First-principles data

With DD-PBE0 on HSE06 geometries, we obtain for a defect pair of a fluorine interstitial defect and substitutional gold (F_i–Au_Si) in diamond cubic silicon (charge +1, spin 1/2, about Cs symmetry, nucleus: Si with 4 Si at 2.34 to 2.37 Å, 5.6 Å from the atom with the most spin) (remark: the isotropic part lacks core polarization) a ²⁹Si isotropic hyperfine coupling constant of -23.4 MHz and a b(²⁹Si) (A∥ = a + 2b) of -0.63 MHz.